Q: What does PBEsol ΔSCF on HSE06 geometries give for a Si atom (bonded to 4 Si at 2.31 to 2.35 Å; 4.0 Å from the defect's centre; 4.2 Å into the Si from the interface) at a Si vacancy (charge -1; spin moment 1 μB; 0.9 Å into the Si from the interface) in a stack of SiO2 on (111) silicon (remark: atoms' shifts narrowly missed their lab check; one small model of the interface; the carrier is trapped on other atoms nearby; the frozen core made Si's shifts 12% too large in test molecules; not converged with the cell's size)?
A: The initial-state part of the Si 2p shift (relative to the same atom without the defect) is -0.44 eV.